DFT results

BiScS3 (R3c), negative charge carriers (e⁻) / HSE06+SOC / Seebeck coefficient at 300 K and a carrier concentration of 1e+18 cm⁻³: -522 uV/K / Seebeck coefficient at 300 K and a carrier concentration of 1e+19 cm⁻³: -325 uV/K / Seebeck coefficient at 300 K and a carrier concentration of 1e+20 cm⁻³: -135 uV/K / Seebeck coefficient at 300 K and a carrier concentration of 1e+21 cm⁻³: -51 uV/K
AuInSnS3 (Cmcm), negative charge carriers (e⁻) / HSE06+SOC / Seebeck coefficient at 300 K and a carrier concentration of 1e+18 cm⁻³: -538 uV/K / Seebeck coefficient at 300 K and a carrier concentration of 1e+19 cm⁻³: -342 uV/K / Seebeck coefficient at 300 K and a carrier concentration of 1e+20 cm⁻³: -157 uV/K / Seebeck coefficient at 300 K and a carrier concentration of 1e+21 cm⁻³: -42 uV/K
Zr2TiSnO8 (P2), negative charge carriers (e⁻) / r2SCAN+SOC / Seebeck coefficient at 300 K and a carrier concentration of 1e+18 cm⁻³: -703 uV/K / Seebeck coefficient at 300 K and a carrier concentration of 1e+19 cm⁻³: -505 uV/K / Seebeck coefficient at 300 K and a carrier concentration of 1e+20 cm⁻³: -310 uV/K / Seebeck coefficient at 300 K and a carrier concentration of 1e+21 cm⁻³: -127 uV/K
BaB12H12 (P31c), negative charge carriers (e⁻) / r2SCAN+SOC / Seebeck coefficient at 300 K and a carrier concentration of 1e+18 cm⁻³: -470 uV/K / Seebeck coefficient at 300 K and a carrier concentration of 1e+19 cm⁻³: -280 uV/K / Seebeck coefficient at 300 K and a carrier concentration of 1e+20 cm⁻³: -143 uV/K / Seebeck coefficient at 300 K and a carrier concentration of 1e+21 cm⁻³: -102 uV/K